First-principles data

| Compound | Space group | Case | Functional | Remark | Result |
|---|---|---|---|---|---|
| reaction [Zn(H₂O)₆]²⁺ + C₂H₃N ⇌ [Zn(C₂H₃N)(H₂O)₅]²⁺ + H₂O in aqueous solution | - | ligand, in any protonation state: acetonitrile | PBE0-D3(BJ)/SMD//B3LYP-D4 with 12 explicit outer waters | the same calculation in ωB97M-V/SMD missed its lab check; the method's mean absolute error on like measurements is 2.2 log units | decadic logarithm of the complexation constant at 25 °C 2.0 |
| Cu | Fm3̄m, #225 | pair of substitutional Al and F atoms on the Cu sublattice, 108-site supercell, 4.05 Å apart, on lattice sites 3.57 Å apart, sharing no host neighbours | r2SCAN | this method missed its lab check on indium's pairs in Cu and Ag | binding energy Eb (positive values indicate an attractive interaction) 0.038 eV |
| bare W(110) against amorphous Si₃N₄ having 4.3 NH₂ and 4.3 NH sites per nm² | - | initial uptake of MoCl5 after the inhibitor isopropanol (100 Pa; a full layer wherever it stays), 10 Pa precursor partial pressure | transition-state theory on rev-vdW-DF2//r2SCAN+rVV10 (no better than guessing on published processes) | this method missed its lab check on sticking probabilities; first steps on ideal surfaces, not a film's selectivity; one patch of a glass that a learned potential made; the limits are for a further step that takes 1 s or no time; the slab has a lower form; this approach missed its lab check on selectivity; uptake on Si3N4 is rough; uptake on W(110) is rough | lower limit of the common logarithm of the W(110)-to-Si₃N₄ uptake-rate ratio at 550 °C 0.4; upper end of the range of log10(rate on W(110) / rate on Si₃N₄) for uptake at 550 °C 1.4 |
| CHNH₂* → CNH₂* + H* on Al/Ni-terminated NiAl(110) | - | - | harmonic transition-state theory on optB88-vdW//rev-vdW-DF2 | the same calculation in rev-vdW-DF2 missed its lab check on barriers | log10 of the rate constant of the forward reaction in s⁻¹ at 200 °C 4.4; log10 of the rate constant of the forward reaction in s⁻¹ at 300 °C 6.2; log10 of the rate constant of the forward reaction in s⁻¹ at 400 °C 7.4; log10 of the reverse rate coefficient in s⁻¹ per surface site at 300 °C, for unit coverages of the reacting species 6.2 |
| the reaction Rh(CH2CHCH2)(CO)2* → Rh(CH2CHCH2)(CO)* + CO* on Si-terminated MnP-type RhSi(011) (axes b < a < c) | - | - | harmonic transition-state theory on rev-vdW-DF2 | this method missed its lab check on barriers | log10 of the rate constant of the forward reaction in s⁻¹ at 200 °C 8.4; log10 of the rate constant of the forward reaction in s⁻¹ at 300 °C 9.3; log10 of the rate constant of the forward reaction in s⁻¹ at 400 °C 10.0; log10 of the reverse rate coefficient in s⁻¹ per surface site at 300 °C, for unit coverages of the reacting species 6.1; log₁₀ of the surface reaction probability per collision from the gas phase at 300 °C 0.0 |
| antipolar orthorhombic Pbca ZrO₂ with a silicon cation fraction of 6.25% | - | epitaxially strained to the (001) plane of the polar phase at 0% biaxial strain, in its own lowest-energy orientation, single Zr₃₀Si₂O₆₄ SQS | HSE06 on r2SCAN+rVV10 geometries | not checked against measurements | energy difference with respect to the film in the monoclinic phase 76.0 meV per formula unit |
| Al | Fm3̄m, #225 | Nb replacing Al at the coherent twin interface with (111) twin plane | r2SCAN (VASP) | this method missed its lab check; the reference site may not be converged; no larger than its uncertainty | change in fault energy per 1% of sites, estimated for a dilute random solid solution 6.7 mJ/m² |
| gas-phase ion-pair formation e⁻ + Te(NMe2)(OH) → Te(OH)⁻ + NMe2⁺ + e⁻ | - | - | CCSD(T)//ωB97X-D3(BJ) | not checked against measurements; a ground state's spin is unsure; the ion is taken intact, though it has a lower isomer | reaction threshold energy from thermochemistry at 0 K 9.18 eV |